First-principles data

- LaCoNiP2 in I-4m2, -1% biaxial strain in the (001) plane: PET-OMat-S (machine-learned potential) lowest zone-centre optic mode frequency (negative when imaginary) 110.9 cm^-1
- Zr4NiCu in Cmmm: MACE-MPA-0 (machine-learned potential) lowest zone-centre optic mode frequency (negative when imaginary) 20.30 cm^-1